crystal & space group & system & functional & result \\
\hline
Pd2GeSi & P4mm & (110) surface, 14.5 Å film & DFT (PBEsol) & surface energy γ 0.85 J m⁻² \\
1T-platinum ditelluride & - & beryllium replacing platinum, 1 in 9 & DFT (PBEsol) & density of states within about 0.4 eV of the Fermi energy 0.371 states/eV per atom \\